Computed values

[DFT-r2SCAN] ZrCuAl (Imm2): copper electric field gradient (Vzz) = 2.91 ×10²¹ V/m², electric field gradient asymmetry η at the copper nucleus = 0.01, magnitude of CQ(Cu) = 15.5 MHz, highest ν_NQR(Cu) = 7.73 MHz, aluminum electric field gradient (Vzz) = 2.46 ×10²¹ V/m², electric field gradient asymmetry η at the aluminum nucleus = 0.05
[r²SCAN+U+rVV10] MnMgCs₂Br₆ (R-3m): magnesium electric field gradient (Vzz) = -0.037 ×10²¹ V/m², electric field gradient asymmetry η at the magnesium nucleus = 0.07, magnitude of CQ(Mg) = 0.176 MHz, highest ν_NQR(Mg) = 0.053 MHz
[DFT-r2SCAN] Ir₂La₃Ca (Ibam): calcium electric field gradient (Vzz) = -5.71 ×10²¹ V/m², electric field gradient asymmetry η at the calcium nucleus = 0.01, magnitude of CQ(Ca) = 5.63 MHz, highest ν_NQR(Ca) = 1.21 MHz
[DFT-r2SCAN] Cu₃SrAs₂ (C2/m): strontium electric field gradient (Vzz) = -1.03 ×10²¹ V/m², electric field gradient asymmetry η at the strontium nucleus = 0.20, magnitude of CQ(Sr) = 7.57 MHz, highest ν_NQR(Sr) = 1.26 MHz
[DFT-r2SCAN] Y2Pd2Ge3 (Cmcm): palladium electric field gradient (Vzz) = -2.17 ×10²¹ V/m², electric field gradient asymmetry η at the palladium nucleus = 0.16, magnitude of CQ(Pd) = 34.6 MHz, highest ν_NQR(Pd) = 10.3 MHz
[DFT-r2SCAN] ZrSi₂O₆ (C2/c): zirconium electric field gradient (Vzz) = -4.98 ×10²¹ V/m², electric field gradient asymmetry η at the zirconium nucleus = 0.84, magnitude of CQ(Zr) = 21.2 MHz, highest ν_NQR(Zr) = 5.75 MHz, silicon electric field gradient (Vzz) = 2.13 ×10²¹ V/m², electric field gradient asymmetry η at the silicon nucleus = 0.38
[r²SCAN+rVV10] ZrRb₂As₂S₆ (P-3): rubidium electric field gradient (Vzz) = -1.75 ×10²¹ V/m², electric field gradient asymmetry η at the rubidium nucleus = 0.00, magnitude of CQ(Rb) = 5.66 MHz, highest ν_NQR(Rb) = 2.83 MHz, zirconium electric field gradient (Vzz) = -0.79 ×10²¹ V/m², electric field gradient asymmetry η at the zirconium nucleus = 0.00
[r²SCAN+U+rVV10] MnIn2SnCl6 (R-3): manganese electric field gradient (Vzz) = 0.049 ×10²¹ V/m², electric field gradient asymmetry η at the manganese nucleus = 0.06, magnitude of CQ(Mn) = 0.395 MHz, highest ν_NQR(Mn) = 0.118 MHz, indium electric field gradient (Vzz) = 0.64 ×10²¹ V/m², electric field gradient asymmetry η at the indium nucleus = 0.00
[r²SCAN+U] weberite InCuNa₂F₇: copper electric field gradient (Vzz) = 24.0 ×10²¹ V/m², electric field gradient asymmetry η at the copper nucleus = 0.86, magnitude of CQ(Cu) = 128 MHz, highest ν_NQR(Cu) = 71.2 MHz, indium electric field gradient (Vzz) = 8.05 ×10²¹ V/m², electric field gradient asymmetry η at the indium nucleus = 0.66
[DFT-r2SCAN] Pd4Cu2Au3 (C2/m): copper electric field gradient (Vzz) = -1.12 ×10²¹ V/m², electric field gradient asymmetry η at the copper nucleus = 0.45, magnitude of CQ(Cu) = 5.94 MHz, highest ν_NQR(Cu) = 3.07 MHz
[DFT-r2SCAN] BaPF (Cmcm): barium electric field gradient (Vzz) = 1.79 ×10²¹ V/m², electric field gradient asymmetry η at the barium nucleus = 0.60, magnitude of CQ(Ba) = 10.2 MHz, highest ν_NQR(Ba) = 5.40 MHz, phosphorus electric field gradient (Vzz) = 10.5 ×10²¹ V/m², electric field gradient asymmetry η at the phosphorus nucleus = 0.21
[r²SCAN+rVV10] C₈H₁₂N₂NiO₄S₂ (P2₁): nickel electric field gradient (Vzz) = -5.53 ×10²¹ V/m², electric field gradient asymmetry η at the nickel nucleus = 0.39, magnitude of CQ(Ni) = 21.7 MHz, highest ν_NQR(Ni) = 11.1 MHz
[DFT-r2SCAN] RhV₂ (C2/m): rhodium electric field gradient (Vzz) = 6.62 ×10²¹ V/m², electric field gradient asymmetry η at the rhodium nucleus = 0.07
[DFT-r2SCAN] Fe₁₅Cr₂Sm₂ (R-3m): chromium electric field gradient (Vzz) = 2.26 ×10²¹ V/m², electric field gradient asymmetry η at the chromium nucleus = 0.00, magnitude of CQ(Cr) = 8.18 MHz, highest ν_NQR(Cr) = 4.09 MHz
[DFT-r2SCAN] Ni₆Mg₆La (Immm): lanthanum electric field gradient (Vzz) = -0.80 ×10²¹ V/m², electric field gradient asymmetry η at the lanthanum nucleus = 0.20, magnitude of CQ(La) = 3.99 MHz, highest ν_NQR(La) = 0.851 MHz
[DFT-r2SCAN] Ca3CrN4 (Pnma): chromium electric field gradient (Vzz) = 2.36 ×10²¹ V/m², electric field gradient asymmetry η at the chromium nucleus = 0.30, magnitude of CQ(Cr) = 8.55 MHz, highest ν_NQR(Cr) = 4.34 MHz